Computed values

When CrRh5Zn4 (P4/mmm) is calculated with r2SCAN, the formation energy from the elements is -0.39 eV/atom.
We ran r2SCAN on tetragonal Zn₇PtSr₂ (P4̄m2, tetragonal) and found that its formation energy from the elements is -0.35 eV/atom.
We ran r2SCAN on La2Pd3CuGe4 (P-4m2) and found that its formation energy from the elements is -0.80 eV/atom.
We ran r2SCAN on orthorhombic Ru₂MoNb₃ (Cmmm, orthorhombic) and found that its formation energy from the elements is -0.28 eV/atom.
We ran r2SCAN on Li6Sr3Pb5 (Immm) and found that its formation energy from the elements is -0.51 eV/atom.
We ran r2SCAN+U on monoclinic Mn₂CoSr₃O₉ (C2/m, monoclinic) and found that its formation energy from the elements is -2.30 eV/atom.
When hexagonal In₃La (P6₃/mmc, hexagonal) is calculated with r2SCAN, the formation energy from the elements is -0.60 eV/atom. Measurements on In3La (AuCu3 type, Pm-3m) find a formation enthalpy of -49.94 kcal/mol (298 K, DTA).
We ran r2SCAN on tetragonal Cu₂TiHfSi₄ (P4mm, tetragonal) and found that its formation energy from the elements is -0.45 eV/atom.